formula & case & functional & remark & result \\
\hline
clean 2×1-reconstructed Si(001) surface & band of the Si-P stretch of PH2 bonded to Si (mixed with the motion of the slab's own bonds; one mode per cell) at the reacting site after the step PH3(g) → PH2* + H* (at the two atoms of one dimer (bare Si and bare Si)), cell area 2.4 nm² & rev-vdW-DF2 & not checked against measurements; the product may have lower forms & infrared intensity I$_⊥$ (per cell, field perpendicular to the surface plane) 2.2 km/mol \\
w-GaN & (0001) film, +2% epitaxial strain & r2SCAN+rVV10 & - & unit-cell volume per cation site 23.30 Å3; axial ratio 1.581; mean u parameter 0.3815; σ$_{in}$-plane, mean (+ tensile, − compressive) 8.3 GPa \\
bare Ru(0001) & reaction [C2H5O]* + HfI4 → I* + [C2H5O]HfI3 at a full inhibitor layer of ethanol (bound by EtOH → C2H5O* + ½ H2; 5.7 per nm²), 1.57 nm² cell, gas at 10 Pa & transition-state theory on r2SCAN+rVV10 & not checked against measurements; a lower path may exist; from a constrained structure, not a true saddle; the top may be a constrained point on the way into the layer; with estimated vibrations & log10 of the first-order pre-exponential factor for reaction of the adsorbed species in s⁻¹ at 250 °C 13.0; log10 of the forward rate constant from the adsorbed state (s⁻¹) at 250 °C 2.9 \\
O vacancy filled by one H in amorphous InGaZnO$_4$ & H attached to Zn (1.65 Å) and a second Zn (1.82 Å), 2.68 Å from the closest O, charge state q = 0 & r2SCAN & a learned potential made the glass & Bader atomic charge of H -0.45 e \\